Calculated properties

1. strontium selenide (No. 139), neutral hydrogen at an interstitial site, 32-atom supercell at +3% (001) epitaxial strain: HSE06+D3(BJ) (remark: doubtful) computed max. energy gap near E$_F$ 1.492 eV; vs experimental value: undoped SrSe (NaCl type, Fm-3m): optical gap 3.73 eV (300 K, absorption edge)
2. β-GaAlO$_3$: PET-MAD-S 1.6+D3(BJ) (machine-learned potential) average volume per atom 9.8 Å3/atom
3. L10 GaMn (No. 123), molybdenum atom occupying a manganese lattice site, biaxial ε$_∥$ = +1.5% on (001), 25% Mo: PW91 density of states within about 0.4 eV of the Fermi energy 0.556 states/eV per atom, spin polarization around the Fermi energy -13.17 %, total magnetization of the cell 8.767 μB, largest on-site spin moment 2.812 μB
4. Bi2Sb2Se3Te3 (C2/m), sheet, 1 layer: HSE06 EA 4.44 eV
5. ScAg2, (001) film, about 14 Å thick: GGA-PBEsol work function Φ 4.52 eV
6. Nowotny–Juza CdLiAs: GGA-PBE cell parameter a 6.329 Å, crystal density 5.089 g/cc, mean nearest-neighbour distance 2.741 Å, avg. distance from Cd to its 4 NNs 2.741 Å
7. tin lead telluride Sn$_3$PbTe$_4$ (No. 221), arsenic atom occupying a tellurium lattice site (next to 6 Sn), 1 of 16 replaced: GGA-PBE (remark: doubtful) energy of substitution 0.66 eV
8. FeB-type lanthanum monosilicide (No. 62): r²SCAN density of states within about 0.2 eV of the Fermi energy 0.830 states/eV per atom